Computed values

C$_8$H$_8$Br$_2$CoN$_4$ (I4$_1$22) was studied in r²SCAN+rVV10, where its Bader partial charge averaged over Co sites equals 1.25 e, its Bader partial charge averaged over C sites equals 0.55 e, its Bader partial charge averaged over N sites equals -1.34 e, its Bader partial charge averaged over H sites equals 0.13 e and its Bader partial charge averaged over Br sites equals -0.67 e.